Calculated properties

* amorphous In-Ga-O with In:Ga = 1:2, O atom (neighbours Ga at 1.81 Å (which has 4 O), Ga at 1.91 Å (4 O), In at 2.14 Å (5 O); 2.56 Å from the defect) at an O vacancy holding one H (charge +1; as H on metal; the missing O was bonded to 1 In and 2 Ga; nearest metals Ga at 1.9 Å, Ga at 2.0 Å, In at 2.3 Å, In at 3.3 Å and Ga at 3.5 Å): r²SCAN (remark: such values missed their lab check; a learned potential made the glass) ¹⁷O quadrupole coupling C_Q (eQV_zz/h) 6.33 MHz, electric field gradient asymmetry parameter 0.40
* clean (111) surface of copper, reaction Ru(tmm)(CO)3 → Ru(tmm)(CO)2* + CO* (Ru(tmm)(CO)3 = tricarbonyl(trimethylenemethane)ruthenium) at a full inhibitor layer of 2,2,6,6-tetramethyl-3,5-heptanedione (enol) (bound by Hthd → C11H19O2* + ½ H2; 1.3 per nm²), slab cell with a surface area of 1.48 nm²: r²SCAN+rVV10 (remark: not checked against measurements; the inhibitors move aside, over an unknown barrier; the top may be a constrained point on the way into the layer) apparent activation energy relative to the separated reactants -0.05 eV, shift of the transition-state energy by the inhibitor, inhibited less uninhibited surface, each at its best site 0.71 eV
* transfer of one Cl atom from adsorbed cyclo[C(CH<sub>2</sub>CH<sub>3</sub>)(SiCl<sub>3</sub>)CHCHCHCH] to the surface, giving cyclo[C(CH<sub>2</sub>CH<sub>3</sub>)(SiCl<sub>2</sub>)CHCHCHCH]*, on the silicon-terminated (111) facet of NiSi<sub>2</sub>: RPBE//rev-vdW-DF2 apparent activation energy relative to the gas-phase reactant 1.83 eV
* amorphous WO<sub>3</sub> surface bearing 4.1 OH groups per square nanometer, a model of the native oxide on W metal, reaction O-H* + Ru(acac)3 → O-Ru(acac)2* + Hacac (Ru(acac)3 = tris(acetylacetonato)ruthenium), surface cell area 1.46 nm², p = 10 Pa: transition-state theory on r²SCAN+rVV10 (remark: this method missed its lab check on sticking probabilities; a higher saddle may lie on the way; an unconfirmed saddle; one patch of a glass that a learned potential made) activation energy for reaction out of the adsorbed state from the Arrhenius equation at 250 °C 0.75 eV, log10 of the first-order pre-exponential factor for reaction of the adsorbed species in s⁻¹ at 250 °C 12.2, decadic logarithm of the rate coefficient in s⁻¹ for reaction out of the adsorbed state at 250 °C 5.0, log10 of the reaction probability per surface collision at 250 °C -1.5
* SiN(C(CH3)(NCH3))(CH3) adsorbed on Si-terminated IrSi(011) (axes b < a < c): RPBE//rev-vdW-DF2 (remark: the same calculation in rev-vdW-DF2 missed its lab check) reaction energy of formation from gaseous CH<sub>4</sub>, NH<sub>3</sub>, SiH<sub>4</sub> and H<sub>2</sub> 3.35 eV
* RuAl(110) (clean surface), Cl atom (bonded to Mo) of intact adsorbed MoCl5, θ = 1.00 nm⁻²: r²SCAN on r²SCAN+rVV10 geometries (remark: at best metastable, as a reacted form is lower) ground-state Bader charge of Cl -0.49 e
* HCOOH* → CHOH* + O* on Rh(111) already carrying 3.0 × 10¹⁴ CH<sub>2</sub>CHCH<sub>2</sub>/cm², lateral cell area: 1.01 nm²: optB88-vdW//rev-vdW-DF2 (remark: the same calculation in rev-vdW-DF2 missed its lab check on clean surfaces' barriers) barrier height from the adsorbed reactant to the transition state 0.86 eV, activation barrier for the back reaction starting from separately adsorbed products 0.70 eV, apparent activation energy relative to the gas-phase reactant 0.27 eV, change in apparent activation energy relative to the clean surface, both measured from the gas phase 0.00 eV
* Nb (Im-3m), substitutional Pb (PbNb): PBEsol + defect scattering theory specific residual resistivity (dilute limit) 5.63 μΩ cm per at.%
* alpha-quartz SiO<sub>2</sub>, substitutional Mg on the Si site (MgSi), overall spin moment 0 μB when the defect charge is 0, 1 μB when it is -1: HSE06 (remark: it has rearranged away from the named sites; a lower electronic state was found; such energies were too low in their lab check) vertical absorption energy for exciting a valence band electron to the defect at charge 0 7.78 eV
* MgO (Fm-3m), P on O's site, net spin 1 μB at charge +4 and 0 μB at charge +3: r²SCAN (remark: it has rearranged away from the named sites; one charge is never the lowest (negative U); an unsure charge correction) mass-weighted structural difference ΔQ = (Σ m<sub>i</sub> ΔR_i²)^½ between charge states +4 and +3 1.42 amu^½ Å, maximum ionic displacement between the +4 and +3 charge states 0.14 Å
* normal spinel MgAl<sub>2</sub>O<sub>4</sub>, Cu interstitial defect (Cu<sub>i</sub>): r²SCAN with HSE06 band edges (remark: a lower state may be missing) zero-phonon line for electron capture in charge state +2 4.81 eV, lattice reorganization energy λ (e⁻ capture, initial q = +2) 1.37 eV, average phonon energy for electron capture in charge state +2 73 meV, lower limit on the Huang–Rhys factor for electron capture by a center of charge +2 18.9, classical nonradiative multiphonon (NMP) barrier for electron capture in charge state +2 2.14 eV, photoluminescence linewidth at room temperature for recombination of a conduction-band electron with the defect in charge state +2 0.79 eV
* Ru(0001)-p(2×2)-O (θ = 1/4, hcp sites), Cl atom (bonded to 3 Ru of the surface) of reacted SiMe3Cl (split into C3H9Si (on O) and Cl (on Ru)), θ = 0.99 nm⁻²: RPBE ΔSCF on r²SCAN+rVV10 geometries (remark: not checked against measurements; other products may be lower) core-level Cl 2p3/2 binding-energy shift (relative to Cl bonded to Si in gaseous SiMe3Cl, after adding the adsorbate-free surface's work function) -1.61 eV
* gas-phase dissociative ionization e⁻ + SnMeCl → SnCl⁺ + CH3 + 2 e⁻: r²SCAN-D4//ωB97X-D3(BJ) (remark: not checked against measurements) 0 K thermochemical limit for the reaction 9.42 eV
* reaction Ir(C2H4)(Cp)* → Ir(Cp)* + C2H4* on Ir(211): harmonic transition-state theory on optB88-vdW//rev-vdW-DF2 (remark: the same calculation in rev-vdW-DF2 missed its lab check on barriers) log10 of the forward rate constant in s⁻¹ at 200 °C 10.9, log10 of the forward rate constant in s⁻¹ at 300 °C 11.4, log10 of the forward rate constant in s⁻¹ at 400 °C 11.7, log₁₀(k_−1/s⁻¹), reverse step, per site with θ = 1 for each reacting adsorbate, T = 300 °C 2.3
* CH<sub>3</sub>C(CH<sub>2</sub>)N on Mo(110): rev-vdW-DF2 Bader charge on the adsorbate (net) -1.20 e, work-function difference between the surface with and without the adsorbate, one adsorbate per 1.12 nm² -0.49 eV, highest harmonic wavenumber of the adsorbate 3021 cm-1
* the gas-phase dissociation GaCl2(OMe)⁺ → GaCl2⁺ + OCH3: ωB97M-V//ωB97X-D3(BJ) (remark: not checked against measurements) dissociation energy at 0 K 1.69 eV
* amorphous Ga-Zn-O with Ga:Zn = 1:5, Ga atom (bonded to 4 O; 2.39 Å from the defect) at interstitial H (charge -1; as a hydroxyl; nearest metals Ga at 2.4 Å, Zn at 2.5 Å, Zn at 2.5 Å, Zn at 2.6 Å and Zn at 3.0 Å): HSE06 on r²SCAN geometries (remark: such values missed their lab check; a learned potential made the glass; it may ionize in a larger cell; metals trap two of the electrons, and in HSE06 such forms are almost never as stable as charge +1; includes a lasting rearrangement of the glass) C_Q (e²qQ/h) of ⁷¹Ga -20.2 MHz
* InGaZnO<sub>4</sub> (amorphous, quench rate = 270 K/ps), Ga atom (bonded to 4 O at 1.79 to 1.90 Å), quenched sample no. 8, free of defects: r²SCAN (remark: such values missed their lab check; a learned potential made the glass; the sign means little, as η is near 1) C_Q (e²qQ/h) of ⁷¹Ga 14.7 MHz, electric field gradient asymmetry parameter 0.97
* gaseous [TaF5]2, name: tantalum pentafluoride dimer: ωB97X-D3(BJ) r(Ta-Ta) 3.393 Å, smallest Ta–F separation 1.840 Å
* C11b MoSi<sub>2</sub>(110)/C/C11b MoSi<sub>2</sub>(110) junction with 7.1 C atoms/nm², layers listed bottom to top, close-packed directions aligned: LAK + Landauer transport (remark: the same calculation in r2SCAN missed its lab check on sharp joins of pure metals; an idealized interface; sensitive to the cell, as the crystal has few channels; a lower structure may exist) Sharvin-corrected specific resistance 9.13 fΩ m², 1 − T̄ (T̄ = mean electron transmission probability) 49.6 %, Landauer–Büttiker conductance per unit area 0.05432 ×10¹⁵ S/m²
* gaseous ScCl2(OEt)⁻, doublet, anion of: dichloro(ethoxo)scandium: ωB97X-D3(BJ) Hirshfeld charge on Sc 0.22 e, Hirshfeld charge q(Cl) per atom -0.42 e, q<sub>Hirshfeld</sub>(OEt) -0.39 e, Sc Hirshfeld spin population 0.93, per-atom Cl Hirshfeld spin population 0.02, Hirshfeld spin population on the ethoxy ligand 0.03
* the gas-phase reaction SbMe2Ph → SbMe2 + Ph: a collision-limit estimate on PBE0-D3(BJ) (remark: not checked against measurements) log10(k∞,max/s⁻¹) at 200 °C -12.0, log10(k∞,max/s⁻¹) at 300 °C -6.6, log10(k∞,max/s⁻¹) at 400 °C -2.8
* Si_2O≡Si dangling bond near the Si(001)/Al<sub>2</sub>O<sub>3</sub> interface, 0.6 Å into the Si from interface 2, the lower (001) face of Si against Al2O3, total charge 0, reaction: Si• + H2 → Si-H + H: LC-ωPBE (remark: one path at one site in one model; the released atom ends up bonded, not free; the same calculation in HSE06 missed its lab check) initial-state energy relative to the isolated neutral dangling bond and gas-phase H<sub>2</sub> 0.12 eV, apparent reaction barrier measured from the isolated neutral dangling bond and gaseous H<sub>2</sub> 1.05 eV, reaction energy at infinite separation of reactants and products 0.91 eV
* ligand-loss step Al(N(CH<sub>3</sub>)<sub>2</sub>)3I(ad) → Al(N(CH<sub>3</sub>)<sub>2</sub>)2I(ad) + N(CH<sub>3</sub>)<sub>2</sub>(ad) on the Al-terminated Al<sub>3</sub>Ti(110) slab: r²SCAN+rVV10//rev-vdW-DF2 (remark: the same calculation in rev-vdW-DF2 missed its lab check) barrier height from the adsorbed reactant to the transition state 0.45 eV